Computed values

Formula  Space group  Functional  Computed band gap [eV]
LiVF₃  R-3  r2SCANh  4.5